low-density a-InGaZnO4 (ρ = 5.53 g/cm³), In atom (bonded to 5 O; 3.74 Å from the defect) at interstitial H (charge -1; as a hydroxyl; nearest metals Ga at 2.4 Å, Ga at 2.5 Å, Zn at 2.5 Å, Zn at 2.7 Å and In at 2.9 Å) by r²SCAN (remark: such values missed their lab check, which had only other elements; a learned potential made the glass; metals trap two of the electrons, and in HSE06 such forms are almost never as stable as charge +1; includes a lasting rearrangement of the glass) -> quadrupole coupling C_Q of ¹¹⁵In -163 MHz, field-gradient asymmetry η 0.78